First-principles data

When O and S on each other's sites in Bi2S6O21 (P-1) (charge: 0) is calculated with r2SCAN (remark: ends as another defect, in which an exchanged atom lies far from the site that it was given), the E_f (close antisite pair) is 4.77 eV. We ran r2SCAN on Bi and Ca on each other's sites in Ca2BiO2(AsO4) (Cmc21) (charge: 0) and found that its E_f (close antisite pair) is 0.85 eV. When Mg and Zn on each other's sites in Mg2CdZnS4 (I-42m) (charge: 0) is calculated with r2SCAN, the E_f (close antisite pair) is 0.02 eV. When As and Si on each other's sites in Si2BAs (I-42d) (charge: 0) is calculated with r2SCAN, the E_f (close antisite pair) is 0.85 eV.